DFT results

* gas-phase reaction Si(OCH3)3(CH2CH2CH3) + cyclo[NHSiH2NHSiH2] → Si(OCH3)2(CH2CH2CH3)(cyclo[NSiH2NHSiH2]) + CH3OH, second reactant: a molecular model of a silazane ring of two Si; surface modeled: silicon nitride: PW6B95-D3(BJ)//ωB97X-D3(BJ) (remark: not checked against measurements; a structure keeps a stray imaginary mode) heat of reaction ΔH at 298 K 13.9 kJ/mol
* OH⁻ formation from Ru(OH)$_{4}$ by gas-phase DEA with loss of neutral Ru(OH)$_{3}$: CCSD(T)//ωB97X-D3(BJ) (remark: not checked against measurements) thermochemical threshold at 0 K 1.15 eV
* F_O in amorphous In-Ga oxide (In:Ga = 1:5), at an O site originally bonded to Ga at 1.85 Å, Ga at 1.87 Å, Ga at 1.95 Å: HSE (remark: a learned potential made the glass; not checked against measurements; one site in one model; may include the glass's own relaxation; the ion has left its site, so it's more like an interstitial near a neutral vacancy) trap depth E$_{c}$ − E$_{t}$ (+1/-1) -0.36 eV
* reaction Ni(CH$_{2}$CHCH$_{2}$)$_{2}$(g) + 2 SiH$_{3}$N(CH$_{3}$)$_{2}$(g) → NiSi$_{2}$(s) + 2 CH$_{3}$CHCH$_{2}$(g) + 2 CH$_{3}$NCH$_{2}$(g) + 3 H$_{2}$(g): rev-vdW-DF2 (remark: this method missed its lab check, putting depositions too far uphill) reaction energy without zero-point or thermal corrections -0.11 eV, Gibbs free energy of reaction at 200 °C and 1 bar partial pressure of each gas -2.92 eV, Gibbs free energy of reaction at 300 °C and 1 bar partial pressure of each gas -3.44 eV, Gibbs free energy of reaction at 400 °C and 1 bar partial pressure of each gas -3.97 eV
* the gas-phase dissociation HfCl(NH2)3 → Hf(NH2)3 + Cl: ωB97M-V//ωB97X-D3(BJ) (remark: not checked against measurements) dissociation energy at 0 K 5.55 eV
* Sc-doped layered hexagonal AlN (27.1% of cation sites, layers held flat), clamped to the wurtzite phase's (0001) plane at -1% biaxial strain, one quasi-random Al35Sc13N48 cell: r²SCAN (remark: not checked against measurements) unit-cell edge length a 3.199 Å, c-axis lattice parameter 4.539 Å
* gaseous SeMe(iPr), name: isopropyl(methyl)selenium: ωB97M-V//ωB97X-D3(BJ) energy change of the cation on relaxation from the neutral geometry -0.05 eV
* ZrO$_{2}$ in the polar orthorhombic Pca2_1 structure with La replacing 12.5% and Si replacing 6.25% of the cations, charge-balanced by vacancies on 3.12% of the O sites, stress-free, one quasi-random Zr26La4Si2O62 cell: r2SCAN+rVV10 (remark: the polar phase is strongly distorted) O effective coordination number 2.8, mean bond length around O 2.077 Å
* In-Ga-Zn oxide (amorphous, 1:1:2 metal atomic ratio), O atom (bonded to 2 In, 1 Ga and 1 Zn; 3.96 Å from the defect) at interstitial H (charge +1; as a hydroxyl; nearest metals Zn at 2.3 Å, Zn at 2.5 Å, Ga at 2.5 Å, In at 2.9 Å and Ga at 3.0 Å): HSE06 on r2SCAN geometries (remark: such values missed their lab check; a learned potential made the glass) ¹⁷O NMR quadrupolar coupling parameter C_Q 4.33 MHz
* amorphous Ta$_{2}$O$_{5}$ surface bearing 4.7 OH groups per nm², reaction Ru(tmm)(CO)3 → Ru(tmm)(CO)2* + CO (Ru(tmm)(CO)3 = tricarbonyl(trimethylenemethane)ruthenium) at a full inhibitor layer of trimethoxy(propyl)silane (bound by Si(nPr)(OMe)3 + H* → SiC5H13O2* + CH4O; 1.6 per nm²), less one molecule per cell,, 1.27 nm² cell: ωB97M-V//r2SCAN+rVV10 (remark: not checked against measurements; one patch of a glass that a learned potential made; the slab has a lower form) E(adsorbed products) − E(separated reactants) 0.26 eV, ΔE$_{rxn}$ (separated reactants → separated products) 0.49 eV
* fluorinated monoclinic HfO2(-111), with 18.3 F per nm², one impact of a neutral 5 eV H atom, incident along the normal, aimed at a point 0.1 Å from the highest Hf atom, on a line that passes 0.54 Å from F 1.8 Å above the top and 0.10 Å from Hf at the top, slab at 0 K, depths below the host's highest atom, negative above it: r2SCAN molecular dynamics (remark: one trajectory, not a mean) nearest-neighbor distance of the projectile at t = 11.8 fs 1.40 Å, nearest-neighbor distance of the projectile at t = 14 fs 1.86 Å, nearest-neighbor distance of the projectile at t = 21 fs 1.90 Å, nearest-neighbor distance of the projectile at t = 27.9 fs 1.42 Å, nearest-neighbor distance of the projectile at t = 34.8 fs 2.17 Å, nearest-neighbor distance of the projectile at t = 41.4 fs 3.04 Å
* reaction NiF(OH)(g) + e⁻ → Ni(OH)(g) + F⁻(g): PBE0-D3(BJ)//ωB97X-D3(BJ) (remark: not checked against measurements) thermochemical threshold at 0 K 1.84 eV
* gas-phase abstraction Cu(iPr-amd) + CH3 → Cu(CH3CH(CH3)NC(CH2)NCH(CH3)CH3) + CH4, iPr-amd: N,N'-diisopropylacetamidinate: r2SCAN-D4//ωB97X-D3(BJ) (remark: the same calculation in ωB97M-V missed its lab check on transition metals' reaction enthalpies) heat of reaction ΔH at 298 K -42.6 kJ/mol
* In-Ga-Zn oxide (amorphous, 1:3:2 metal atomic ratio), O atom (bonded to 2 Ga and 1 Zn; 3.36 Å from the defect) at interstitial H (charge +1; as a hydroxyl; nearest metals Zn at 2.2 Å, Zn at 2.4 Å, Ga at 2.4 Å, Zn at 2.5 Å and Zn at 2.5 Å): HSE06 on r2SCAN geometries (remark: such values missed their lab check; a learned potential made the glass) ¹⁷O NMR quadrupolar coupling parameter C_Q 4.64 MHz
* SiCl adsorbed on Ni-terminated δ-Ni2Si(100) (axes b < a < c): rev-vdW-DF2 net Bader charge of the adsorbate 0.10 e, ΔΦ$_{ads}$ at an area of 1.05 nm² per adsorbate 0.33 eV, largest harmonic frequency of the adsorbed species 537 cm⁻¹
* amorphous form of InGaZnO$_{4}$, O atom (bonded to 2 In, 1 Ga and 1 Zn; to 2 In and 1 Ga without the defect; 3.04 Å from the defect) at interstitial H (charge -1; as a hydroxyl; nearest metals Ga at 2.5 Å, Ga at 2.5 Å, Zn at 2.6 Å, Zn at 3.0 Å and In at 3.3 Å): r²SCAN (remark: not checked against measurements; a learned potential made the glass; it may ionize in a larger cell; metals trap two of the electrons, and in HSE06 such forms are almost never as stable as charge +1; includes a lasting rearrangement of the glass; without the cell's charged background, about 0.2 eV higher per unit of positive charge; with the core hole its sign may differ) ΔE$_{B}$(O 1s, initial state) with respect to the pristine-film O average 0.05 eV, ΔE$_{B}$(O 1s, initial state) with respect to the same site in the defect-free cell 0.41 eV
* gas-phase reaction Mo(PhEt)(CO)3 → Mo(CO)3 + PhEt, PhEt: ethylbenzene: PBE0-D3(BJ) (remark: not checked against measurements) BDE at 298 K 258.8 kJ/mol, reaction entropy at 298 K and 1 bar 187 J/(mol K)
* adsorbate-free β-Si$_{3}$N$_{4}$(0001), etch step CCl4(g) → CCl3 (near the surface, with no covalent bond to it) + Cl (on 1 Si), where the CCl3 is held as a cation (CCl4 breaking its C-Cl bond), 1.50 nm² cell: HSE06-D3(BJ)//r2SCAN+rVV10 (remark: not checked against measurements; the surface is metastable, as it has a lower form) initial-state adsorption energy E$_{ad}$ (negative for binding) -0.94 eV
* In-Ga-Zn oxide (amorphous, 3:1:1 metal atomic ratio), O atom (bonded to 4 In; 3.57 Å from the defect) at interstitial H (charge +1; as a hydroxyl; nearest metals In at 2.6 Å, In at 2.6 Å, In at 2.8 Å, In at 2.9 Å and In at 3.1 Å): LAK on r2SCAN geometries (remark: such values missed their lab check; a learned potential made the glass) ¹⁷O NMR quadrupolar coupling parameter C_Q 2.48 MHz
* monoclinic Ga$_{2}$O$_{3}$, Ag on the Ga site (Ag$_{\mathrm{Ga}}$), on the Ga site with 6 O neighbours at a mean 2.00 Å, net spin 1 μB at charge +1 and 2 μB at charge 0: HSE (remark: the host also self-traps holes; from an extrapolated curve; such barriers missed their lab check, and real ones can be far lower) E$_{b}$,p (classical, CC diagram, q = 0 before capture) 0.01 eV
* fluorinated bixbyite In2O3(111), with 3.4 F per nm², ligand transfer F* + SOCl2 → Cl* + SOFCl, which hands Cl to a top In atom (originally bonded to 3 O and 3 F), 1.78 nm² cell: RPBE//r2SCAN+rVV10 (remark: r2SCAN+rVV10 missed its lab check on barriers; a higher saddle may lie on the way; the barrier may be largely the molecule's release from another site; the product has a lower form) maximum energy climb along the path through desorption, from any state to a later one 1.41 eV
* amorphous SiO2 with 4.1 OH per nm², reaction O-H* + AlCl3 → O-AlCl2* + HCl, 1.45 nm² cell: HSE06-D3(BJ)//r2SCAN+rVV10 (remark: not checked against measurements; one patch of a glass that a learned potential made; the slab has a lower form) E(adsorbed products) − E(separated reactants) -1.17 eV, ΔE$_{rxn}$ (separated reactants → separated products) -0.85 eV, by-product desorption energy 0.31 eV
* Te at the Σ5 (210)[001] symmetric tilt grain boundary in fcc Cu, one solute atom per 0.86 nm²: GGA-PBEsol (remark: only its sign in r2SCAN was checked against measurements) Rice-Wang change in work of separation per solute atom, solute at its most stable site on either fracture surface (negative if embrittling) -2.13 eV
* Ni substituting for Al at the Σ3 (111)[1-10] symmetric tilt grain boundary in CsCl-type NiAl, 1.76 solute atoms per nm²: r²SCAN (remark: not checked against measurements) segregation energy from the same sort of site in bulk NiAl (negative if bound) at the most stable site -0.08 eV
* gas-phase dissociative electron attachment e⁻ + SiMe(NC4H8) → Si(NC4H8) + CH3⁻, ligand: pyrrolidino: B2GP-PLYP-D3(BJ)//ωB97X-D3(BJ) (remark: not checked against measurements) thermochemical threshold at 0 K 3.05 eV
* clean TiN (100) facet, reaction [C6H5N]H* + MoCp2H2 → [C6H5N]MoH(C5H5)2* + H2 (MoCp2H2 = bis(cyclopentadienyl)dihydridomolybdenum) at a full inhibitor layer of aniline (bound by aniline → C6H6N* + ½ H2; 4.5 per nm²), less one molecule per cell,, 1.78 nm² cell: optB88-vdW//r2SCAN+rVV10 (remark: not checked against measurements; other bonds change too) E(adsorbed products) − E(separated reactants) 1.06 eV, ΔE$_{rxn}$ (separated reactants → separated products) 1.01 eV
* In-Ga-Zn oxide (amorphous, 2:1:1 metal atomic ratio), O atom (bonded to 4 In; 3.87 Å from the defect) at interstitial H (charge -1; as a hydroxyl; nearest metals Ga at 2.4 Å, In at 2.7 Å, In at 2.7 Å, In at 2.8 Å and In at 2.8 Å): LAK on r2SCAN geometries (remark: such values missed their lab check; a learned potential made the glass; metals trap two of the electrons, and in HSE06 such forms are almost never as stable as charge +1) ¹⁷O NMR quadrupolar coupling parameter C_Q 2.51 MHz
* the gas-phase dissociative ionization e⁻ + RhF(OH) → RhF + OH⁺ + 2 e⁻: CCSD(T)//ωB97X-D3(BJ) (remark: not checked against measurements) thermochemical threshold at 0 K 16.42 eV
* Si, substitutional Er (Er$_{\mathrm{Si}}$), charge +1, Er relaxed off the site, no free-carrier scattering, 1e20 defects/cm³: r2SCAN + T-matrix and Boltzmann transport (remark: this method missed its lab check on dopants that give free carriers; rough, as its electronic state depends on the k-points; sensitive to a small gap between the defect's levels) lattice thermal conductivity at 300 K with defect scattering from the mass difference only 63.4 W/m·K, κ$_{lat}$ at 300 K with the defect modeled as a pure force-constant perturbation 69.6 W/m·K
* α-Bi$_{2}$Te$_{3}$, Ga on the Bi site (Ga$_{\mathrm{Bi}}$): DD-RSH-CAM nearest-neighbor Ga-Te distance (charge state 0) 2.70 Å, displacement of Ga from the lattice site in charge state 0 0.69 Å
* isolated neutral C–Ca diatomic system, lowest electronic state found, relative to the separate atoms: scalar-relativistic CCSD(T) (remark: not checked against measurements) V(r = 0.1 Å) 8950.3 eV, V(r = 0.125 Å) 6297.5 eV, V(r = 0.15 Å) 4662.5 eV, V(r = 0.2 Å) 2785.0 eV, V(r = 0.25 Å) 1768.1 eV, V(r = 0.3 Å) 1173.8 eV
* Ir(EtCp)(cod) adsorbed on Al/Ir-terminated IrAl(110) precovered with 4.5 Al per nm², 1.79 nm² cell, cod: 1,5-cyclooctadiene: r2SCAN+rVV10//rev-vdW-DF2 (remark: the same calculation in rev-vdW-DF2 missed its lab check on clean surfaces) E$_{ad}$ (negative = bound) -3.14 eV